| crystal | symmetry | theory | remark | mixing enthalpy with respect to R3 NaSr2InBr6 and R3 NaSr2InI6 [meV atom⁻¹] |
|---|---|---|---|---|
| NaSr2InI4Br2 | No. 1 | HSE | doubtful: it includes the strain energy of another functional's geometry | 6.544 |